DFT results

1. orthorhombic CsHfF5 in Cmm2: PBE0 calculated least direct gap 8.87 eV, density 5.50 g/cm³, energy above competing phases 52 meV/atom
2. tetragonal RbAl3F10 in P4/mbm: r2SCAN volume 12.3 Å³ per atom
3. triclinic NbKrBr5 in P-1: r²SCAN+rVV10 volume 32.4 Å³ per atom
4. orthorhombic Cs4AsI in Pmc21: r²SCAN+rVV10 density 4.16 g/cm³, cohesive energy 2.14 eV/atom
5. Ca2Pb3O8 in R-3m: r²SCAN+rVV10 formation energy -1.76 eV per atom
6. K3AgI4 in P-421c: HSE06 calculated band gap 4.18 eV
7. orthorhombic ordered Cs0.625Na0.375Br in Pmmm: G0W0 with the Bethe-Salpeter equation (from r²SCAN) calculated optical gap by G0W0 and the Bethe-Salpeter equation 5.66 eV, energy of the lowest direct exciton by G0W0 and the Bethe-Salpeter equation 5.68 eV, calculated binding energy of the exciton that the optical gap counts 0.72 eV
8. orthorhombic RbSm2NiO5 in Pnma: r²SCAN+U (remark: 4f moments left out; the magnetic order is undecided) net magnetic moment 0.11 μB per atom
9. orthorhombic KNaMn2O4 in Pmn21: r²SCAN+U+rVV10 lead of parallel spins over the best other order -62 meV per magnetic atom
10. trigonal PtCuGa3 in P3m1: r²SCAN+rVV10 density 9.93 g/cm³, energy above competing phases 58 meV/atom, cohesive energy 4.22 eV/atom, states at Fermi level 0.20 per eV per atom
11. Ce2OsIr3 in P63/mmc: PBE density 15.72 g/cm³, energy above competing phases 32 meV/atom, cohesive energy 7.14 eV/atom, states at Fermi level 1.85 per eV per atom
12. MoB2O6 in P1: r2SCAN net magnetic moment 0.00 μB per atom
13. CsCdI3 in R-3m: HISS calculated band gap by HISS 1.94 eV, calculated excess of the least direct gap over the band gap by HISS 0.00 eV
14. trigonal MgAu3Ga2 in P-3m1: PBE formation energy -0.29 eV per atom
15. monoclinic PdGeS in Cc: r²SCAN+rVV10 net magnetic moment 0.00 μB per atom
16. monoclinic KAg2F7 in C2: BEEF-vdW formation energy -1.53 eV per atom